DFT results

HSE predicts that strontium substituting for silver in silver ditungstate (P1̄) (site 2i at 0.22 0.83 0.54) (remark: further charges may be stable) has a (0/+1) charge transition level above the VBM of 2.79 eV and a (0/+1) charge transition level below the CBM of 0.07 eV.

DD-RSH-CAM gives aluminum substituting for hafnium in Hf₂N₂S (Immm) a (+2/+3) charge transition level above the VBM of 0.54 eV, a (+2/+3) charge transition level below the CBM of 2.99 eV, a (-1/+2) charge transition level above the VBM of 0.60 eV and a (-1/+2) charge transition level below the CBM of 2.93 eV.

HSE predicts that the hydrogen interstitial in ZnCd₂MgSe₄ (I4̄) has a (-1/+1) charge transition level above the VBM of 1.81 eV and a (-1/+1) charge transition level below the CBM of 0.42 eV.

r2SCAN with HSE06 band edges predicts that Zn on Mg's site in MgZn3S4 (I-42m) (in the growth that favours it most) has a formation energy in the +2 charge state with the Fermi level at the valence band maximum of 0.35 eV and a formation energy in the 0 charge state with the Fermi level at the valence band maximum of -0.07 eV.

r²SCAN gives a (100) slab of AgYSe₂ (P4̄2₁m) (top layer Se, then YAg) a perpendicular relaxation of the outermost selenium atoms away from the slab's central plane of 0.18 Å.

r²SCAN gives a random alloy of Zn0.938Ni0.062O (P63mc) a mean absolute spin magnetic moment within Ni atomic spheres of 1.58 μ_B.

r2SCAN with HSE06 band edges gives carbon substituting for phosphorus in trilithium heptaphosphide (P2₁2₁2₁) (site 4a at 0.03 0.93 0.23, in the growth that favours it most) a formation energy in the +1 charge state with the Fermi level at the valence band maximum of 2.11 eV, a formation energy in the 0 charge state with the Fermi level at the valence band maximum of 2.58 eV and a formation energy in the -1 charge state with the Fermi level at the valence band maximum of 3.20 eV.

r²SCAN predicts that a (101̄0) slab of hexagonal silver nickelate (P6₃/mmc) (top layer AgO₂, then 2 Ni) has a perpendicular relaxation of the outermost silver atoms away from the slab's central plane of -0.03 Å and a perpendicular relaxation of the outermost oxygen atoms away from the slab's central plane of -0.03 Å.